First-principles data

We ran GLLB-SC on trigonal Zn2BeSe2Te (P3m1) (under biaxial strain of +2.25% in the (10-10) plane) and found that its calculated smallest direct gap is 0.893 eV.